Calculated properties

dissociation of adsorbed SiI4 into adsorbed SiI3 and I on the Co/Si-terminated CoSi(100) surface by rev-vdW-DF2 (remark: further bonds break past the saddle) → TS Si···I distance (bond cleavage) 3.12 Å, abs(ν_imag) at the TS, rigid slab 14 cm⁻¹, net atomic Bader charges summed over the adsorbate in the transition state -0.52 e, ΔE_ZPE‡ for the forward reaction -0.01 eV